First-principles data

LAK with a full core hole on r²SCAN geometries predicts that an O atom (neighbours Ga at 1.86 Å (which has 4 O), Ga at 1.98 Å (5 O), In at 2.18 Å (6 O), In at 2.26 Å (5 O); 3.97 Å from the defect) at an O vacancy (charge 0; the missing O was bonded to 2 In and 1 Ga; nearest metals In at 1.7 Å, In at 1.9 Å, Ga at 2.6 Å, Ga at 3.1 Å and Ga at 3.4 Å) in non-crystalline In–Ga–Zn oxide with [In]:[Ga]:[Zn] = 3:2:1 (remark: such values missed their lab check; a learned potential made the glass) has an oxygen K-edge absorption threshold shift ΔE relative to the same atom in the absence of the defect of -0.18 eV and an O K-edge XAS spectral centroid relative to that of the same atom in the absence of the defect of -0.05 eV.

r²SCAN with half a core hole gives an O atom (of a hydroxyl; neighbours Ga at 1.88 Å (which has 4 O), Zn at 1.96 Å (4 O); H at 0.993 Å; 0.99 Å from the defect) at interstitial H (charge +1; as a hydroxyl; nearest metals Zn at 2.4 Å, Ga at 2.4 Å, Zn at 2.5 Å, Zn at 2.7 Å and Ga at 2.9 Å) in a-Ga-Zn-O (cation ratio Ga:Zn = 1:2) (remark: such values missed their lab check; a learned potential made the glass) an oxygen K-edge absorption threshold shift ΔE relative to the same atom in the absence of the defect of 2.06 eV and an O K-edge XAS spectral centroid relative to that of the same atom in the absence of the defect of 1.63 eV.

r²SCAN with half a core hole predicts that an O atom (of a hydroxyl; neighbours In at 2.20 Å (which has 6 O), In at 2.22 Å (6 O), In at 2.22 Å (6 O); H at 0.982 Å; 0.98 Å from the defect) at interstitial H (charge +1; as a hydroxyl; nearest metals Zn at 2.4 Å, Zn at 2.4 Å, In at 2.7 Å, In at 2.7 Å and In at 2.7 Å) in amorphous InGaZnO4 of low density (5.24 g/cm³) (remark: such values missed their lab check; a learned potential made the glass) has an oxygen K-edge absorption threshold shift ΔE relative to the same atom in the absence of the defect of 2.44 eV and an O K-edge XAS spectral centroid relative to that of the same atom in the absence of the defect of 1.97 eV.

r²SCAN with half a core hole predicts that an O atom (neighbours Ga at 1.82 Å (which has 4 O), Ga at 1.88 Å (4 O), Zn at 1.96 Å (3 O); 2.97 Å from the defect) at an O vacancy (charge 0; the missing O was bonded to 1 In and 2 Zn; nearest metals Zn at 1.8 Å, In at 1.8 Å, Zn at 1.8 Å, In at 3.4 Å and In at 3.4 Å) in amorphous In-Ga-Zn oxide (In:Ga:Zn = 1:3:2) (remark: such values missed their lab check; a learned potential made the glass) has an oxygen K-edge absorption threshold shift ΔE relative to the same atom in the absence of the defect of -0.37 eV and an O K-edge XAS spectral centroid relative to that of the same atom in the absence of the defect of -0.03 eV.

LAK with a full core hole on r²SCAN geometries predicts that an O atom (neighbours Zn at 1.98 Å (which has 4 O), Zn at 1.98 Å (4 O), Zn at 2.09 Å (4 O), In at 2.10 Å (5 O); 2.54 Å from the defect) at an O vacancy (charge +2; the missing O was bonded to 1 In, 1 Ga and 2 Zn; nearest metals Zn at 2.1 Å, Zn at 2.3 Å, In at 2.4 Å, Ga at 2.4 Å and Zn at 3.3 Å) in non-crystalline In–Ga–Zn oxide with [In]:[Ga]:[Zn] = 2:1:3 (remark: such values missed their lab check; a learned potential made the glass) has an oxygen K-edge absorption threshold shift ΔE relative to the same atom in the absence of the defect of -0.38 eV and an O K-edge XAS spectral centroid relative to that of the same atom in the absence of the defect of 0.03 eV.

r²SCAN with half a core hole gives an O atom (neighbours Ga at 1.89 Å (which has 4 O), Ga at 1.90 Å (4 O), Ga at 2.02 Å (4 O); 1.98 Å from the defect) at an O vacancy (charge 0; the missing O was bonded to 3 Ga; nearest metals Ga at 1.5 Å, Ga at 1.7 Å, Ga at 1.9 Å, Ga at 3.6 Å and Ga at 3.6 Å) in a-In-Ga-O (cation ratio In:Ga = 1:5) (remark: such values missed their lab check; a learned potential made the glass) an oxygen K-edge absorption threshold shift ΔE relative to the same atom in the absence of the defect of -0.19 eV and an O K-edge XAS spectral centroid relative to that of the same atom in the absence of the defect of 0.18 eV.

r²SCAN with half a core hole predicts that an O atom (neighbours Zn at 1.95 Å (which has 4 O), Zn at 1.96 Å (4 O), Zn at 2.01 Å (4 O), Zn at 2.11 Å (4 O); 2.0 Å from the defect) at an O vacancy (charge +2; the missing O was bonded to 1 Ga and 3 Zn; nearest metals Zn at 2.0 Å, Zn at 2.1 Å, Zn at 2.1 Å, Ga at 2.5 Å and Zn at 3.2 Å) in non-crystalline In–Ga–Zn oxide with [In]:[Ga]:[Zn] = 1:3:6 (remark: such values missed their lab check; a learned potential made the glass) has an oxygen K-edge absorption threshold shift ΔE relative to the same atom in the absence of the defect of 0.24 eV and an O K-edge XAS spectral centroid relative to that of the same atom in the absence of the defect of -0.22 eV.

r²SCAN with a full core hole gives an O atom (neighbours Ga at 1.81 Å (which has 4 O), Ga at 1.93 Å (5 O), Zn at 1.97 Å (4 O); 2.85 Å from the defect) at an O vacancy (charge +2; the missing O was bonded to 2 Ga and 1 Zn; nearest metals Ga at 1.6 Å, Ga at 2.4 Å, Zn at 2.8 Å, Ga at 3.4 Å and Ga at 3.6 Å) in a-Ga-Zn-O (cation ratio Ga:Zn = 5:1) (remark: such values missed their lab check; a learned potential made the glass) an oxygen K-edge absorption threshold shift ΔE relative to the same atom in the absence of the defect of 0.30 eV and an O K-edge XAS spectral centroid relative to that of the same atom in the absence of the defect of -0.08 eV.

r²SCAN with a full core hole predicts that an O atom (neighbours Ga at 1.77 Å (which has 4 O), Ga at 1.78 Å (4 O); 1.89 Å from the defect) at an O vacancy (charge +2; the missing O was bonded to 3 Ga; nearest metals Ga at 2.4 Å, Ga at 2.7 Å, Ga at 2.8 Å, Ga at 3.0 Å and Ga at 3.0 Å) in amorphous form of Ga2O3 (remark: such values missed their lab check; a learned potential made the glass) has an oxygen K-edge absorption threshold shift ΔE relative to the same atom in the absence of the defect of -0.73 eV and an O K-edge XAS spectral centroid relative to that of the same atom in the absence of the defect of -0.09 eV.

r²SCAN with a full core hole predicts that an O atom (of a hydroxyl; neighbours Zn at 2.08 Å (which has 4 O), Zn at 2.11 Å (4 O), In at 2.13 Å (5 O); H at 0.988 Å; 0.99 Å from the defect) at interstitial H (charge +1; as a hydroxyl; nearest metals Zn at 2.4 Å, Zn at 2.6 Å, Ga at 2.6 Å, In at 2.8 Å and Ga at 2.8 Å) in amorphous In-Ga-Zn oxide (In:Ga:Zn = 1:1:2) (remark: such values missed their lab check; a learned potential made the glass) has an oxygen K-edge absorption threshold shift ΔE relative to the same atom in the absence of the defect of 2.42 eV and an O K-edge XAS spectral centroid relative to that of the same atom in the absence of the defect of 0.88 eV.

LAK with a full core hole on r²SCAN geometries gives an O atom (neighbours Zn at 2.00 Å (which has 4 O), Zn at 2.01 Å (4 O), Zn at 2.06 Å (4 O), In at 2.06 Å (4 O); 2.26 Å from the defect) at an O vacancy (charge +2; the missing O was bonded to 2 In and 2 Zn; nearest metals Zn at 2.2 Å, In at 2.5 Å, In at 2.6 Å, Zn at 2.7 Å and Zn at 3.1 Å) in amorphous In-Zn oxide (In:Zn = 1:2) (remark: such values missed their lab check; a learned potential made the glass) an oxygen K-edge absorption threshold shift ΔE relative to the same atom in the absence of the defect of -0.56 eV and an O K-edge XAS spectral centroid relative to that of the same atom in the absence of the defect of -0.37 eV.

r²SCAN with half a core hole gives an O atom (neighbours Ga at 1.85 Å (which has 4 O), Zn at 1.99 Å (4 O), In at 2.07 Å (4 O); 2.1 Å from the defect) at an O vacancy (charge +2; the missing O was bonded to 2 In and 1 Zn; nearest metals In at 2.5 Å, In at 2.5 Å, Zn at 2.6 Å, Ga at 2.7 Å and Ga at 3.4 Å) in non-crystalline In–Ga–Zn oxide with [In]:[Ga]:[Zn] = 2:1:1 (remark: such values missed their lab check; a learned potential made the glass) an oxygen K-edge absorption threshold shift ΔE relative to the same atom in the absence of the defect of -0.02 eV and an O K-edge XAS spectral centroid relative to that of the same atom in the absence of the defect of 0.26 eV.

LAK with a full core hole on r²SCAN geometries predicts that an O atom (of a hydroxyl; neighbours In at 2.11 Å (which has 6 O), In at 2.20 Å (6 O), In at 2.33 Å (6 O); H at 0.974 Å; 0.97 Å from the defect) at interstitial H (charge +1; as a hydroxyl; nearest metals In at 2.5 Å, In at 2.6 Å, In at 2.6 Å, In at 3.0 Å and In at 3.4 Å) in amorphous In2O3 (remark: such values missed their lab check; a learned potential made the glass) has an oxygen K-edge absorption threshold shift ΔE relative to the same atom in the absence of the defect of 2.64 eV and an O K-edge XAS spectral centroid relative to that of the same atom in the absence of the defect of 0.84 eV.

LAK with a full core hole on r²SCAN geometries predicts that an O atom (of a hydroxyl; neighbours Ga at 1.89 Å (which has 4 O), Ga at 1.97 Å (5 O); H at 0.984 Å; 0.98 Å from the defect) at interstitial H (charge +1; as a hydroxyl; nearest metals Ga at 2.3 Å, Ga at 2.4 Å, In at 2.8 Å, Ga at 2.9 Å and In at 3.0 Å) in non-crystalline In–Ga–Zn oxide with [In]:[Ga]:[Zn] = 1:2:1 (remark: such values missed their lab check; a learned potential made the glass; includes a lasting rearrangement of the glass) has an oxygen K-edge absorption threshold shift ΔE relative to the same atom in the absence of the defect of 1.96 eV and an O K-edge XAS spectral centroid relative to that of the same atom in the absence of the defect of 0.86 eV.

r²SCAN with a full core hole gives an O atom (neighbours Ga at 1.90 Å (which has 4 O), Ga at 1.90 Å (4 O), Ga at 2.01 Å (5 O), Zn at 2.22 Å (5 O); 2.72 Å from the defect) at an O vacancy (charge +2; the missing O was bonded to 2 Ga and 1 Zn; nearest metals Zn at 2.4 Å, Ga at 2.5 Å, Ga at 2.8 Å, Ga at 2.9 Å and Zn at 3.3 Å) in amorphous Ga-Zn oxide (Ga:Zn = 2:1) (remark: such values missed their lab check; a learned potential made the glass) an oxygen K-edge absorption threshold shift ΔE relative to the same atom in the absence of the defect of -0.08 eV and an O K-edge XAS spectral centroid relative to that of the same atom in the absence of the defect of 0.12 eV.

LAK with a full core hole on r²SCAN geometries gives an O atom (neighbours Zn at 1.93 Å (which has 3 O), Zn at 1.94 Å (4 O), Zn at 2.01 Å (4 O), Zn at 2.13 Å (4 O); 1.95 Å from the defect) at an O vacancy (charge +2; the missing O was bonded to 4 Zn; nearest metals Zn at 2.1 Å, Zn at 2.4 Å, Zn at 2.5 Å, Zn at 3.1 Å and Zn at 3.2 Å) in amorphous In-Zn oxide (In:Zn = 1:5) (remark: such values missed their lab check; a learned potential made the glass; includes a lasting rearrangement of the glass) an oxygen K-edge absorption threshold shift ΔE relative to the same atom in the absence of the defect of 0.24 eV and an O K-edge XAS spectral centroid relative to that of the same atom in the absence of the defect of -0.40 eV.